La2Rh2Te (lanthanum rhodium telluride) (space group P6_3/mmc, no. 194); r2SCAN; calculated density: 7.46 g cm⁻³; E_hull (compound itself excluded from the hull): 1 meV per atom; cohesive energy: 5.37 eV atom⁻¹; density of states at the Fermi energy: 0.17 per eV per atom
Ba3Sr4Pd (space group I4/m); r2SCAN; net magnetization: 0.02 μB per atom
Zr-Ga compound ZrGa (space group I4_1/amd, no. 141); PBE; calculated density: 6.88 g cm⁻³; E_hull (compound itself excluded from the hull): -39 meV per atom; cohesive energy: 5.05 eV atom⁻¹; density of states at the Fermi energy: 0.54 per eV per atom
Fe4O5F (space group P1, no. 1); r²SCAN+U; net magnetization: 0.10 μB per atom
Tl4WO5 (space group P21); r²SCAN with spin-orbit coupling; spin splitting at the top of the valence band with the r2SCAN meta-GGA: 69 meV; r2SCAN-calculated Rashba SOC parameter α of the VB edge: 0.31 eV Å; fraction of the valence-band-edge spin texture along a single axis (r2SCAN): 97 %; overall proportion of VBM spin polarization along one axis from r2SCAN: 97 %; r2SCAN spin splitting at the conduction band minimum: 42 meV
Eu-Ir-Al compound EuIrAl3 (space group I4mm, no. 107); r2SCAN; volume per atom: 19.8 A^3/atom
Cs2MgI4 (cesium magnesium iodide) (space group I4/mmm, no. 139); HSEsol; volume per atom: 44.7 A^3/atom
MgAu2O4 (magnesium gold oxide) (space group P-42c, no. 112); r2SCAN; volume per atom: 13.6 A^3/atom